Computed values

rev-vdW-DF2 run on FePt4Zn (space group P4/mmm) finished: DOS near EF (about ±0.2 eV) = 0.614 states/eV per atom, electron spin polarization in an energy window around EF = -15.37 %, maximum site-projected spin moment = 2.883 μ_B
GGA-PBEsol run on Rh₃Ni₃Ru₂Al₈ (space group #123), P4/mmm chemical order, 50% hetero-pairs finished: atomic volume = 13 Å3/atom
r²SCAN run on Si₇C (space group #6), (100) plane strained biaxially by +3% finished: DOS near EF (about ±0.2 eV) = 0.050 states/eV per atom, ΔE vs. the undeformed cell = 24.27 meV/atom, half-trace of the in-plane stress tensor (compression negative) = 7.113 GPa
r²SCAN+rVV10 run on C₁₀H₁₀Br₂N₂Pd (space group #12), (100) plane strained biaxially by -2% (remark: doubtful) finished: CBM effective mass = 1.71 m0
GW (G0W0@r²SCAN) run on Ba3CaS4 (space group P4/mmm) finished: computed electronic band gap = 3.6 eV
WC run on Ni₇Mg (space group #225), (001) plane strained biaxially by -0.5% (remark: doubtful) finished: magnetic moment = 0.4 Bohr magnetons per atom
r²SCAN run on La₂Ni₄Sb₂CN (space group #12) finished: shortest N nearest-neighbour distance = 1.905 Å, largest N–ligand distance in the first coordination shell = 1.905 Å
WC run on HfTaNbN₃ (space group #156) finished: heat of formation = -1.6 eV atom⁻¹
HSE run on W3Mo3Ni2 (space group P4mm), +3% shear strain between [001] and [110] finished: computed electronic band gap = 0.0 eV
MACE-MPA-0 (machine-learned potential) run on hafnium mononitride (space group #194), starting from the NiAs-type structure finished: C44 = 92.00 GPa, total energy with respect to the P63/mmc structure = 337.9 meV/atom, Poisson's ratio (Voigt–Reuss–Hill average) = 0.293, longitudinal wave speed cL in a polycrystal = 5.629 km/s, isotropic aggregate VS = 3.048 km/s, Debye temperature ΘD from the average sound velocity = 442.6 K [lab value: HfN (NaCl type, Fm-3m): Debye temperature 291 K (298 K, diffraction, X-ray Debye-Waller factors); HfN (cubic, Fm-3m): Poisson's ratio 0.25]
PET-OMat-S (machine-learned potential) run on ZrTiVN₃ (space group #156), (112̄0) plane strained biaxially by -1.5% finished: ΔE vs. the undeformed cell = 6.305 meV/atom, half-trace of the in-plane stress tensor (compression negative) = -6.784 GPa
rev-vdW-DF2 run on TiReS₄ (space group #164) finished: unit-cell parameter a = 3.293 Å, c-axis lattice parameter = 23.57 Å, density = 5.436 g cm⁻³, mean nearest-neighbour (NN) spacing = 2.412 Å, shortest Ti nearest-neighbour distance = 2.416 Å, largest Ti–ligand distance in the first coordination shell = 2.442 Å